Computed values

Crystal & Space group & Functional & Depth of the other spin channel's band edge below the valence band maximum [eV] & Onset of opposite-spin states above the bottom of the conduction band [eV] \\
\hline
Tl2CeInCl6 & No. 14 & r²SCAN+U & 0.73 & 0.66 \\
LiAm(CN2)2 & No. 11 & r²SCAN & 1.03 & 2.55 \\
CsFeF3 & No. 15 & r²SCAN+U & 0.19 & 0.10 \\
Na2OsO5(O2) & No. 4 & r²SCAN & 0.00 & 0.18 \\
Na2EuIO6 & P21/c & r²SCAN & 0.43 & 2.65 \\
Ba4YCo3O12 & No. 8 & r²SCAN+U & 0.23 & 0.81 \\
UNpO4 & No. 166 & r²SCAN+U & 2.46 & 0.88 \\
BaPuBr6 & No. 148 & r²SCAN+U & 0.13 & 1.21 \\